monoclinic Ca1 O4 V2 (space group P2$_1$/c), Ca 2p3/2 core level | r2SCAN+U | core-electron binding energy (CEBE) measured from the VB top: 347.42 eV
tetragonal Ba2 Bi1 Co1 O6 (space group I4/mmm), Bi 4f7/2 core level | r2SCAN+U | core-electron binding energy (CEBE) measured from the VB top: 156.87 eV
hexagonal Ni1 O3 Sr1 (space group P6$_3$mc), O 1s core level | r2SCAN+U | core-electron binding energy (CEBE) measured from the VB top: 528.00 eV
monoclinic As2Se3 (space group P21/c), As 3d core level, reference: arsenic, in space group 166 | DFT-r2SCAN | core-electron binding energy (CEBE) measured from the VB top: 41.58 eV | chemical shift of the core level: -0.12 eV | initial-state contribution to the core-level shift: -0.55 eV | final-state contribution to the core-level shift: 0.43 eV
hexagonal Ag1 As1 Ba1 (space group P6$_3$/mmc), Ag 3d5/2 core level | DFT-HSE06 | core-electron binding energy (CEBE) measured from the VB top: 366.88 eV
3R-MoTe2 (space group R3m), Mo 3d core level, reference: molybdenum, in space group 229 | DFT-r2SCAN | core-electron binding energy (CEBE) measured from the VB top: 227.65 eV | chemical shift of the core level: -0.25 eV | initial-state contribution to the core-level shift: -0.19 eV | final-state contribution to the core-level shift: -0.06 eV
orthorhombic B1 Ca1 O4 Y1 (space group Pnma), O 1s core level, reference: IrO2, in space group 136 | DFT-r2SCAN | core-electron binding energy (CEBE) measured from the VB top: 528.52 eV | chemical shift of the core level: -1.48 eV | initial-state contribution to the core-level shift: -3.84 eV | final-state contribution to the core-level shift: 2.36 eV
orthorhombic Ca1 O5 V2 (space group Pmmn), Ca 2p3/2 core level | DFT-HSE06 | core-electron binding energy (CEBE) measured from the VB top: 344.31 eV
fergusonite GdTaO$_4$ (space group C2/c), Ta 4f core level, reference: tantalum, in space group 229 | DFT-r2SCAN | core-electron binding energy (CEBE) measured from the VB top: 23.28 eV | chemical shift of the core level: 1.68 eV | initial-state contribution to the core-level shift: -0.24 eV | final-state contribution to the core-level shift: 1.91 eV
triclinic Ca3 Fe3 N5 (space group P$\bar{1}$), Ca 2p core level, reference: calcium, in space group 225 | DFT-r2SCAN | core-electron binding energy (CEBE) measured from the VB top: 345.19 eV | chemical shift of the core level: -1.01 eV | initial-state contribution to the core-level shift: -2.30 eV | final-state contribution to the core-level shift: 1.29 eV
cubic ordered In$_{0.125}$Ga$_{0.875}$Sb (space group F$\bar{4}$3m), Sb 3d5/2 core level | DFT-HSE06 | core-electron binding energy (CEBE) measured from the VB top: 524.99 eV
tetragonal scheelite BiVO$_4$ (space group I4$_1$/a), Bi 4f7/2 core level | DFT-HSE06 | core-electron binding energy (CEBE) measured from the VB top: 155.57 eV
trigonal Mg2 O3 Zn1 (space group P$\bar{3}$m1), Zn 2p core level, reference: zinc, in space group 194 | DFT-r2SCAN | core-electron binding energy (CEBE) measured from the VB top: 1019.82 eV | chemical shift of the core level: -1.98 eV | initial-state contribution to the core-level shift: -4.38 eV | final-state contribution to the core-level shift: 2.40 eV
bunsenite (NiO), Ni 2p3/2 core level | r2SCAN+U | core-electron binding energy (CEBE) measured from the VB top: 855.97 eV
tetragonal Al1 B1 Cu2 S4 (space group I$\bar{4}$), B 1s core level, reference: ZrB2, in space group 191 | DFT-r2SCAN | core-electron binding energy (CEBE) measured from the VB top: 190.06 eV | chemical shift of the core level: 2.16 eV | initial-state contribution to the core-level shift: 1.77 eV | final-state contribution to the core-level shift: 0.40 eV
cubic Bi1 Hf1 Rh1 (space group F$\bar{4}$3m), Rh 3d core level, reference: rhodium, in space group 225 | DFT-r2SCAN | core-electron binding energy (CEBE) measured from the VB top: 307.34 eV | chemical shift of the core level: 0.14 eV | initial-state contribution to the core-level shift: -0.58 eV | final-state contribution to the core-level shift: 0.72 eV
rhombohedral Mo2 O3 (space group R$\bar{3}$c), Mo 3d5/2 core level | r2SCAN+U | core-electron binding energy (CEBE) measured from the VB top: 229.14 eV
rhombohedral C3 Lu2 N6 (space group R$\bar{3}$c), N 1s core level, reference: TiN, in space group 225 | DFT-r2SCAN | core-electron binding energy (CEBE) measured from the VB top: 396.29 eV | chemical shift of the core level: -0.88 eV | initial-state contribution to the core-level shift: -2.82 eV | final-state contribution to the core-level shift: 1.94 eV
trigonal Ba1 Ca2 Mg1 O8 Si2 (space group P$\bar{3}$), Ca 2p core level, reference: calcium, in space group 225 | DFT-r2SCAN | core-electron binding energy (CEBE) measured from the VB top: 344.46 eV | chemical shift of the core level: -1.74 eV | initial-state contribution to the core-level shift: -4.55 eV | final-state contribution to the core-level shift: 2.81 eV
Sr5(PO4)3F (space group P63/m), Sr 3d core level, reference: strontium, in space group 225 | DFT-r2SCAN | core-electron binding energy (CEBE) measured from the VB top: 131.23 eV | chemical shift of the core level: -2.97 eV | initial-state contribution to the core-level shift: -5.25 eV | final-state contribution to the core-level shift: 2.28 eV
rock-salt CdS (space group Fm$\bar{3}$m), Cd 3d5/2 core level | DFT-HSE06 | core-electron binding energy (CEBE) measured from the VB top: 401.51 eV
2H-YCuO2 (space group P63/mmc), Y 3d core level, reference: yttrium, in space group 194 | DFT-r2SCAN | core-electron binding energy (CEBE) measured from the VB top: 156.12 eV | chemical shift of the core level: 0.32 eV | initial-state contribution to the core-level shift: -1.89 eV | final-state contribution to the core-level shift: 2.21 eV
ScAlO$_3$ perovskite (space group Pnma), Al 2p core level, reference: aluminium, in space group 225 | DFT-r2SCAN | core-electron binding energy (CEBE) measured from the VB top: 71.63 eV | chemical shift of the core level: -1.07 eV | initial-state contribution to the core-level shift: -3.23 eV | final-state contribution to the core-level shift: 2.17 eV
theta-Al$_2$O$_3$ (space group C2/m), Al 2p3/2 core level | DFT-HSE06 | core-electron binding energy (CEBE) measured from the VB top: 71.27 eV